Calculated properties

tetragonal PbIn₂Se₂Te₂ in I-4m2 | MACE-MPA-0 (machine-learned potential) | lowest optical phonon frequency at Γ (imaginary shown as negative) -107.0 cm-1
monoclinic Ni₃Ag₂IrCu₉ in Cm | PET-OMat-S (machine-learned potential) | lowest optical phonon frequency at Γ (imaginary shown as negative) 60.68 cm-1
ZrRuIr2 in P4/mmm | DFT-PBEsol | lowest optical phonon frequency at Γ (imaginary shown as negative) 131.4 cm-1
orthorhombic In₄GaB₂N₇ in Imm2 | MACE-MPA-0 (machine-learned potential) | lowest optical phonon frequency at Γ (imaginary shown as negative) -368.2 cm-1
triclinic C₆H₁₂Bi₂O₈ in P-1 | MACE-MPA-0+D3(BJ) (machine-learned potential) (remark: doubtful: it relaxed to a cell whose proportions differ from the given one's by over 8%) | lowest optical phonon frequency at Γ (imaginary shown as negative) 23.68 cm-1
monoclinic HgCd₂SSe₂ in Cm | DFT (LDA) | lowest optical phonon frequency at Γ (imaginary shown as negative) 29.46 cm-1
tetragonal LuInSn₂ in P4/nmm | PET-OMAD-S (machine-learned potential) | lowest optical phonon frequency at Γ (imaginary shown as negative) 36.74 cm-1
trigonal AgNi₂InSb in P3m1 | PET-OMat-S (machine-learned potential) | lowest optical phonon frequency at Γ (imaginary shown as negative) 81.52 cm-1
TiCo7 in P-6m2 | EAM (force field) | lowest optical phonon frequency at Γ (imaginary shown as negative) 111.3 cm-1
Ti6N6TeS2 in P-31m | DFT-PBEsol | lowest optical phonon frequency at Γ (imaginary shown as negative) -101.2 cm-1
NaO2I in C2/c | DFT-PBEsol | lowest optical phonon frequency at Γ (imaginary shown as negative) 54.21 cm-1
cotunnite (PbCl₂) in Pnma, [010], [100] shear strain component = +1.5% | DFT-PBEsol | lowest optical phonon frequency at Γ (imaginary shown as negative) 23.90 cm-1 | one-third of the trace of the high-frequency dielectric tensor 5.196 | n_avg (long-wavelength limit, mean over directions) 2.280 [lab value: unstrained PbCl2 (Pnma): electronic permittivity = 4.5 (square of refractive index); unstrained PbCl2 (cotunnite, Pnma): refractive index = 2.2 (at 589 nm)]
Zr2Sn2S7Se in P3m1 | PET-OMAD-S+D3(BJ) (machine-learned potential) | lowest optical phonon frequency at Γ (imaginary shown as negative) 25.39 cm-1
C5H4Br2OS2 in C2/c, at 2 GPa | r2SCAN+D3(BJ) | lowest optical phonon frequency at Γ (imaginary shown as negative) 50.98 cm-1
trigonal YbHg₂P₂ in P-3m1 | DFT-HSE06 | lowest optical phonon frequency at Γ (imaginary shown as negative) 47.32 cm-1
orthorhombic Ti₃In₅ in Pmmm | PET-OMat-S (machine-learned potential) | lowest optical phonon frequency at Γ (imaginary shown as negative) 72.36 cm-1
tetragonal Ca₂Pt₂Pd₂P₃ in I-4m2 | PET-MAD-S 1.6 (machine-learned potential) | lowest optical phonon frequency at Γ (imaginary shown as negative) 59.46 cm-1
Ti4MoIr3 in I4/mmm | vdW-DF-cx | lowest optical phonon frequency at Γ (imaginary shown as negative) 102.1 cm-1
tetragonal CO₂ in P4₂/mnm, at 0.5 GPa | r2SCAN+D3(BJ) | lowest optical phonon frequency at Γ (imaginary shown as negative) 111.3 cm-1
monoclinic Li₄CoSn₂S₇ in C2 | MACE-MPA-0 (machine-learned potential) | lowest optical phonon frequency at Γ (imaginary shown as negative) 67.28 cm-1
tetragonal Mo₄Ir in I4/m | PET-OMat-S (machine-learned potential) | lowest optical phonon frequency at Γ (imaginary shown as negative) 93.61 cm-1
BaTiH4 in R-3m | DFT-r2SCAN | lowest optical phonon frequency at Γ (imaginary shown as negative) 91.90 cm-1
cubic MoPtPdCu in F-43m | PET-OMat-S (machine-learned potential) | lowest optical phonon frequency at Γ (imaginary shown as negative) 104.3 cm-1
tetragonal Lu₂SbO₂ in I4/mmm | MACE-MPA-0 (machine-learned potential) | lowest optical phonon frequency at Γ (imaginary shown as negative) 32.74 cm-1
triclinic C₁₂H₁₄N₄O₆Zn in P-1, at 0.5 GPa | rVV10 | lowest optical phonon frequency at Γ (imaginary shown as negative) 36.88 cm-1
La2NOCl in P3m1 | DFT-r2SCAN | lowest optical phonon frequency at Γ (imaginary shown as negative) 107.1 cm-1
Pb2ScO3F in P4/nmm | DFT-PBEsol | lowest optical phonon frequency at Γ (imaginary shown as negative) -110.1 cm-1
tetragonal BaAuSeF in P4/nmm | SevenNet-0 (machine-learned potential) | lowest optical phonon frequency at Γ (imaginary shown as negative) -72.67 cm-1
orthorhombic Ti₃VC₃ in Cmcm | DFT-PBEsol | lowest optical phonon frequency at Γ (imaginary shown as negative) 186.5 cm-1
hexagonal RbKNaAs in P6₃mc | SOGGA | lowest optical phonon frequency at Γ (imaginary shown as negative) 46.73 cm-1
monoclinic PbCdSe₂ in C2/m | PET-MAD-S 1.6 (machine-learned potential) | lowest optical phonon frequency at Γ (imaginary shown as negative) 37.44 cm-1
cubic HfMnRhGe in F-43m | PET-OMat-S+D3(BJ) (machine-learned potential) | lowest optical phonon frequency at Γ (imaginary shown as negative) 178.9 cm-1